Calculated properties

Co3NiB4 (Pm) was studied in r2SCAN meta-GGA, where its Co 3d electron count per atom (filled states) equals 7.8, its EF-referenced center of mass of the occupied Co 3d partial DOS equals -2.59 eV, its Ni 3d electron count per atom (filled states) equals 8.7, its EF-referenced center of mass of the occupied Ni 3d partial DOS equals -3.14 eV, its B 2p electron count per atom (filled states) equals 2.7 and its EF-referenced center of mass of the occupied B 2p partial DOS equals -6.09 eV.

cobalt tantalate (P321) was studied in r2SCAN+U, where its Co 3d electron count per atom (filled states) equals 7.2, its barycentre of the filled part of the Co 3d band referenced to the valence band edge Ev equals -2.41 eV, its Ta 5d electron count per atom (filled states) equals 2.3, its barycentre of the filled part of the Ta 5d band referenced to the valence band edge Ev equals -4.51 eV, its O 2p electron count per atom (filled states) equals 5.0 and its barycentre of the filled part of the O 2p band referenced to the valence band edge Ev equals -3.25 eV.

Y4BiTeSe2 (P2/m) was studied in r2SCAN+rVV10, where its Y 4d electron count per atom (filled states) equals 2.2, its Bi 6s electron count per atom (filled states) equals 1.6, its EF-referenced center of mass of the occupied Bi 6s partial DOS equals -11.43 eV, its Bi 6p electron count per atom (filled states) equals 3.9, its EF-referenced center of mass of the occupied Bi 6p partial DOS equals -2.78 eV and its Te 5s electron count per atom (filled states) equals 1.6.

Within r2SCAN meta-GGA, Y4SnGeN2 (P-6m2) is found to have an Y 4d electron count per atom (filled states) of 1.8, an EF-referenced center of mass of the occupied Y 4d partial DOS of -2.66 eV, a Sn 5s electron count per atom (filled states) of 1.5, an EF-referenced center of mass of the occupied Sn 5s partial DOS of -7.27 eV, a Sn 5p electron count per atom (filled states) of 2.8 and an EF-referenced center of mass of the occupied Sn 5p partial DOS of -2.27 eV.

Within r2SCAN meta-GGA, GaCr3N2 (Cmcm) is found to have a Ga 4s electron count per atom (filled states) of 1.1, an EF-referenced center of mass of the occupied Ga 4s partial DOS of -7.13 eV, a Ga 4p electron count per atom (filled states) of 2.3, an EF-referenced center of mass of the occupied Ga 4p partial DOS of -4.02 eV, a Cr 3d electron count per atom (filled states) of 4.6 and an EF-referenced center of mass of the occupied Cr 3d partial DOS of -3.17 eV.

Cu10Fe2Sb4S13 (I-42m) was studied in r2SCAN meta-GGA, where its Cu 3d electron count per atom (filled states) equals 9.7, its barycentre of the filled part of the Cu 3d band referenced to the valence band edge Ev equals -2.04 eV, its Fe 3d electron count per atom (filled states) equals 6.4, its barycentre of the filled part of the Fe 3d band referenced to the valence band edge Ev equals -3.36 eV, its Sb 5s electron count per atom (filled states) equals 1.8 and its barycentre of the filled part of the Sb 5s band referenced to the valence band edge Ev equals -9.19 eV.

FeIF3 (P21/c) was studied in r2SCAN+U, where its Fe 3d electron count per atom (filled states) equals 5.6, its barycentre of the filled part of the Fe 3d band referenced to the valence band edge Ev equals -7.36 eV, its I 5p electron count per atom (filled states) equals 4.8, its barycentre of the filled part of the I 5p band referenced to the valence band edge Ev equals -1.79 eV, its F 2p electron count per atom (filled states) equals 5.7 and its barycentre of the filled part of the F 2p band referenced to the valence band edge Ev equals -4.70 eV.

Sr8InAl2 (Immm) was studied in r2SCAN meta-GGA, where its In 5s electron count per atom (filled states) equals 1.6, its EF-referenced center of mass of the occupied In 5s partial DOS equals -4.99 eV, its In 5p electron count per atom (filled states) equals 3.8, its EF-referenced center of mass of the occupied In 5p partial DOS equals -0.93 eV, its Al 3p electron count per atom (filled states) equals 3.7 and its EF-referenced center of mass of the occupied Al 3p partial DOS equals -0.95 eV.